DFT results

* Mn2(PO4)F [C2/c]: r2SCAN+U and HSE06 electronic permittivity 2.82, ionic permittivity 11.9, refractive index 1.68, birefringence 0.022, reflectance below the gap 0.064, electronic polarisability 8.64 Å³ per formula unit
* monoclinic Co<sub>3</sub>AsO<sub>8</sub> [C2/m]: r2SCAN+U and HSE06 electronic permittivity 6.09, ionic permittivity 5.35, refractive index 2.47, birefringence 0.525, reflectance below the gap 0.179, electronic polarisability 18.6 Å³ per formula unit
* trigonal MoW<sub>2</sub>Te<sub>6</sub> [P3m1]: r2SCAN and r2SCAN+rVV10 electronic permittivity 13.8, ionic permittivity 0.78, refractive index 3.72, birefringence 1.558, reflectance below the gap 0.332, electronic polarisability 46.3 Å³ per formula unit
* monoclinic AuYCaTe<sub>3</sub> [P2<sub>1</sub>/m]: r2SCAN and r2SCAN+rVV10 electronic permittivity 9.73, ionic permittivity 9.62, refractive index 3.12, birefringence 0.303, reflectance below the gap 0.265, electronic polarisability 31.2 Å³ per formula unit
* orthorhombic Bi<sub>2</sub>MgCaSr [Cmc2<sub>1</sub>]: HSE06 electronic permittivity 10.6, refractive index 3.26, birefringence 0.043, reflectance below the gap 0.281, electronic polarisability 29.6 Å³ per formula unit
* BaAgAsS3 [C2/m]: r2SCAN and r2SCAN+rVV10 (remark: has imaginary modes) electronic permittivity 6.44, refractive index 2.54, birefringence 0.191, reflectance below the gap 0.189, electronic polarisability 23.0 Å³ per formula unit, highest polar longitudinal frequency 426 cm-1
* monoclinic Fe<sub>2</sub>K<sub>4</sub>O<sub>5</sub> [P2<sub>1</sub>/c]: r2SCAN+U and HSE06 electronic permittivity 3.18, ionic permittivity 5.44, refractive index 1.78, birefringence 0.066, reflectance below the gap 0.079, electronic polarisability 18.5 Å³ per formula unit
* tetragonal V<sub>2</sub>CoK<sub>2</sub>O<sub>7</sub> [P-42<sub>1</sub>m]: HSE06 electronic permittivity 2.98, refractive index 1.73, birefringence 0.188, reflectance below the gap 0.071, electronic polarisability 18.9 Å³ per formula unit
* monoclinic diindium trisulfide (In<sub>2</sub>S<sub>3</sub>) [Cc]: HSE06 electronic permittivity 5.35, refractive index 2.31, birefringence 0.037, reflectance below the gap 0.157, electronic polarisability 18.3 Å³ per formula unit [observed: In2S3 (β, I41/amd): electronic permittivity = 6.5 (300 K, n-type); In2S3 (γ, P-3m1): refractive index = 2.84 (300 K, Sb-doped)]
* trigonal ZnCdO<sub>2</sub> [P3m1]: HSE06 electronic permittivity 4.31, refractive index 2.08, birefringence 0.062, reflectance below the gap 0.122, electronic polarisability 6.97 Å³ per formula unit
* orthorhombic Zn<sub>2</sub>CdMg<sub>2</sub>Se<sub>5</sub> [Imm2]: r2SCAN and r2SCAN+rVV10 electronic permittivity 5.43, ionic permittivity 2.85, refractive index 2.33, birefringence 0.024, reflectance below the gap 0.160, electronic polarisability 35.5 Å³ per formula unit
* triclinic chromium(II) orthophosphate (Cr<sub>3</sub>(PO<sub>4</sub>)<sub>2</sub>) [P-1]: r2SCAN+U and HSE06 electronic permittivity 3.11, ionic permittivity 3.54, refractive index 1.76, birefringence 0.065, reflectance below the gap 0.076, electronic polarisability 15.3 Å³ per formula unit
* monoclinic lithium caesium sulphate (CsLiSO<sub>4</sub>) [P2<sub>1</sub>/c]: r2SCAN electronic permittivity 2.32, ionic permittivity 4.19, refractive index 1.52, birefringence 0.004, reflectance below the gap 0.043, electronic polarisability 8.32 Å³ per formula unit
* NaP4N7 [C2/c]: HSE06 electronic permittivity 3.82, refractive index 1.95, birefringence 0.056, reflectance below the gap 0.104, electronic polarisability 15.3 Å³ per formula unit
* monoclinic ZnMg<sub>4</sub>O<sub>5</sub> [C2/m]: r2SCAN electronic permittivity 3.28, ionic permittivity 8.50, refractive index 1.81, birefringence 0.006, reflectance below the gap 0.083, electronic polarisability 9.67 Å³ per formula unit
* monoclinic CuZnO<sub>3</sub>H<sub>3</sub>Cl [P2<sub>1</sub>/m]: HSE06 electronic permittivity 3.02, refractive index 1.74, birefringence 0.042, reflectance below the gap 0.073, electronic polarisability 9.40 Å³ per formula unit
* tetragonal AuLi<sub>3</sub>O<sub>3</sub> [P4<sub>2</sub>/mnm]: r2SCAN electronic permittivity 4.04, ionic permittivity 8.27, refractive index 2.01, birefringence 0.359, reflectance below the gap 0.112, electronic polarisability 8.87 Å³ per formula unit
* rhombohedral Fe<sub>2</sub>BiYO<sub>6</sub> [R3]: HSE06 electronic permittivity 5.69, refractive index 2.39, birefringence 0.111, reflectance below the gap 0.168, electronic polarisability 17.5 Å³ per formula unit
* orthorhombic SnSr<sub>3</sub>S<sub>4</sub> [Pmm2]: HSE06 electronic permittivity 6.31, refractive index 2.51, birefringence 0.321, reflectance below the gap 0.185, electronic polarisability 32.6 Å³ per formula unit
* monoclinic Cr<sub>2</sub>Ag<sub>2</sub>SbS<sub>6</sub> [C2/m]: HSE06 electronic permittivity 7.26, refractive index 2.69, birefringence 0.438, reflectance below the gap 0.210, electronic polarisability 40.3 Å³ per formula unit
* trigonal Zn<sub>4</sub>CdSe<sub>5</sub> [P3m1]: r2SCAN electronic permittivity 6.37, ionic permittivity 3.13, refractive index 2.52, birefringence 0.038, reflectance below the gap 0.187, electronic polarisability 36.6 Å³ per formula unit
* BaSrCa2Se4 [P2/m]: r2SCAN and r2SCAN+rVV10 electronic permittivity 4.99, ionic permittivity 6.25, refractive index 2.23, birefringence 0.008, reflectance below the gap 0.146, electronic polarisability 32.1 Å³ per formula unit
* monoclinic HgAg<sub>2</sub>SiTeS<sub>3</sub> [Cm]: r2SCAN and r2SCAN+rVV10 electronic permittivity 7.83, ionic permittivity 7.00, refractive index 2.80, birefringence 0.184, reflectance below the gap 0.224, electronic polarisability 31.5 Å³ per formula unit
* monoclinic ZrSe<sub>2</sub>S [P2<sub>1</sub>/m]: HSE06 electronic permittivity 8.38, refractive index 2.89, birefringence 0.792, reflectance below the gap 0.237, electronic polarisability 15.4 Å³ per formula unit
* monoclinic PbPdSiP<sub>4</sub>O<sub>14</sub> [P2<sub>1</sub>/m]: HSE06 electronic permittivity 3.10, refractive index 1.76, birefringence 0.083, reflectance below the gap 0.076, electronic polarisability 24.7 Å³ per formula unit
* Cr3O8 [C2/m]: HSE06 electronic permittivity 5.58, refractive index 2.36, birefringence 0.590, reflectance below the gap 0.164, electronic polarisability 19.7 Å³ per formula unit
* trigonal V<sub>2</sub>TbK<sub>2</sub>RbO<sub>8</sub> [P-3m1]: r2SCAN electronic permittivity 3.17, ionic permittivity 7.18, refractive index 1.78, birefringence 0.017, reflectance below the gap 0.079, electronic polarisability 23.5 Å³ per formula unit
* Rb2KInF6 [P21/c]: r2SCAN electronic permittivity 2.03, ionic permittivity 4.68, refractive index 1.42, birefringence 0.002, reflectance below the gap 0.031, electronic polarisability 11.4 Å³ per formula unit
* BaHfSi3O9 [P-6c2]: HSE06 electronic permittivity 2.73, refractive index 1.65, birefringence 0.000, reflectance below the gap 0.061, electronic polarisability 17.4 Å³ per formula unit
* 2H-CrS2 [P63/mmc]: r2SCAN+rVV10 and PBEsol+U electronic permittivity 24.5, ionic permittivity 0.54, refractive index 4.95, birefringence 2.792, reflectance below the gap 0.441, electronic polarisability 10.8 Å³ per formula unit
* AgTeO2(NO3) [Pbcn]: r2SCAN electronic permittivity 4.03, ionic permittivity 9.78, refractive index 2.01, birefringence 0.111, reflectance below the gap 0.112, electronic polarisability 12.6 Å³ per formula unit
* Sr2ZnWO6 [P21/c]: r2SCAN electronic permittivity 4.40, ionic permittivity 23.8, refractive index 2.10, birefringence 0.008, reflectance below the gap 0.125, electronic polarisability 15.8 Å³ per formula unit